formula, space group, theory, highest Γ-point phonon frequency without LO–TO splitting (HSE06) [cm^-1], HSE06-calculated scattering efficiency S of the strongest Raman band above 50 cm⁻¹ [10⁻⁹ per cm and steradian], HSE06-calculated total Raman efficiency S_tot for shifts above 50 cm⁻¹ without LO lines [10⁻⁹ per cm and steradian], HSE06 area fraction of the strongest peak in the Raman spectrum [%], wavenumber of the most intense Raman band calculated with HSE06 [cm^-1]
CaLaO2(O2), Cm, HSE06, 1269, 282.2, 1106.5, 26, 1269